DFT results

When HfNb3N6 (P2_1/m) is calculated with r²SCAN, the shear modulus is 164 GPa and the Young's modulus is 418 GPa. When Y2GaRhW2O12 (P2_1) is calculated with r²SCAN, the shear modulus is 90 GPa and the Young's modulus is 233 GPa.